First-principles data

With r2SCAN+rVV10//rev-vdW-DF2, we obtain for the decomposition of chemisorbed or physisorbed CH3CH to surface-bound CH2CH and H on Al/Ru-terminated RuAl(110) (remark: the same calculation in rev-vdW-DF2 missed its lab check; the slab's lower magnetic state isn't used) an activation barrier relative to the adsorbed reactant of 0.14 eV.

With RPBE//rev-vdW-DF2, we obtain for the decomposition of surface-bound C2H2 to surface-bound CHC and hydrogen adatom on Ir(100) an activation barrier relative to the adsorbed reactant of 0.98 eV and a transition-state energy referenced to the vapor-phase reactant of -1.98 eV.

Calculations on the elementary step CH3CH2I* ⟶ CH3CHI* + H* on a Ru(0001) surface precovered with 1,5-cyclooctadiene at 1.3 nm⁻² (1.59 nm² cell, cod: 1,5-cyclooctadiene) with optB88-vdW//rev-vdW-DF2 (remark: the same calculation in rev-vdW-DF2 missed its lab check on clean surfaces' barriers; a lower path, on which other bonds change too, may exist; a reactant or product has no intact minimum; further bonds break past the saddle) yield an activation barrier relative to the adsorbed reactant of 0.98 eV.

With r2SCAN+rVV10//rev-vdW-DF2, we obtain for splitting of RhCl(PF3)2* into RhCl(PF3)* and PF3* on the (111) face of rhodium with preadsorbed oxygen at 10.2 × 10¹⁴ cm⁻² (cell cross-section 1.57 nm^2) (remark: the same calculation in rev-vdW-DF2 missed its lab check on clean surfaces' barriers; the barrier may be too high, as the path starts above the reactants' lowest state; the slab's lower magnetic state isn't used) an activation barrier relative to the adsorbed reactant of 0.88 eV, a transition-state energy referenced to the vapor-phase reactant of -2.04 eV and a difference in gas-referenced transition-state energy between the covered and clean surfaces (covered − clean) of 1.64 eV.

With r2SCAN+rVV10//rev-vdW-DF2, we obtain for the reaction CH3CH(CH3)OH* → CH3CH(CH2)OH* + H* on Mo(110) precovered with 10.7 CO per nm² (1.12 nm² cell) (remark: the same calculation in rev-vdW-DF2 missed its lab check on clean surfaces' barriers) an activation barrier relative to the adsorbed reactant of 0.77 eV and a transition-state energy referenced to the vapor-phase reactant of 0.50 eV.

Calculations on the reaction Ni(Me-amd)2* → Ni(CH3NC(CH3)NCH2)(Me-amd)* + H* on Ni/Si-terminated NiSi(111) precovered with 5.2 Cl per nm² (1.54 nm² cell, Me-amd: N,N'-dimethylacetamidinate) with r2SCAN+rVV10//rev-vdW-DF2 (remark: the same calculation in rev-vdW-DF2 missed its lab check on clean surfaces' barriers; the layer rearranges into a higher form than its reference, and a lower one may exist; the search may have missed a lower arrangement of the layer) yield an activation barrier relative to the adsorbed reactant of 1.03 eV, a transition-state energy referenced to the vapor-phase reactant of -3.24 eV and a difference in gas-referenced transition-state energy between the covered and clean surfaces (covered − clean) of 0.62 eV.

Calculations on the reaction Al(hfac)Cl* → AlCl* + hfac* on Al/Cu-terminated η2-CuAl(001) (axes b < c < a) (hfac: hexafluoroacetylacetonate) with r2SCAN+rVV10//rev-vdW-DF2 (remark: the same calculation in rev-vdW-DF2 missed its lab check; the saddle has no imaginary mode on a rigid slab; the barrier may be too low, as DFT didn't follow the whole path) yield an activation barrier relative to the adsorbed reactant of 2.05 eV.

With RPBE//rev-vdW-DF2, we obtain for the reaction Ni(Me-amd)2* → Ni(Me-amd)* + Me-amd* on Al/Ni-terminated NiAl(110) precovered with 11.0 H per nm² (1.64 nm² cell, Me-amd: N,N'-dimethylacetamidinate) (remark: the barrier may be far too high, as the path may not begin at the reactant's lowest pose) an activation barrier relative to the adsorbed reactant of 1.14 eV and a transition-state energy referenced to the vapor-phase reactant of 0.55 eV.